DFT results

formula  system  functional  remark  result
γ-InSe (R3m) doped with Zn on 3.12% of the In sites (5.3×10²⁰ cm⁻³)  bulk layered crystal, periodic array of neutral dopants, site beside 3 Se and 1 In (in its layer's lower half, along z), at the undoped r2SCAN+rVV10 lattice, a competing form, moved to the site beside 3 Se and 1 In (in its layer's upper half, along z), site symmetry 3m  r2SCAN+rVV10  not checked against measurements  energy relative to the preferred form with site symmetry 3m 0.01 eV; mean nearest-neighbor distance of Zn 2.517 Å; shortest nearest-neighbor distance of Zn 2.477 Å; longest nearest-neighbor distance of Zn 2.638 Å; displacement of Zn from the lattice site 0.13 Å
γ-InSe (R3m) doped with Ge on 3.12% of the In sites (5.3×10²⁰ cm⁻³)  bulk layered crystal, periodic array of neutral dopants, site beside 3 Se and 1 In (in its layer's upper half, along z), at the undoped r2SCAN+rVV10 lattice, a competing form, moved to the site beside 3 Se and 1 In (in its layer's lower half, along z), site symmetry 3m  r2SCAN+rVV10  not checked against measurements  energy relative to the preferred form with site symmetry 3m 0.01 eV; mean nearest-neighbor distance of Ge 2.617 Å; shortest nearest-neighbor distance of Ge 2.540 Å; longest nearest-neighbor distance of Ge 2.849 Å; displacement of Ge from the lattice site 0.10 Å; magnetic moment per dopant 0.81 μB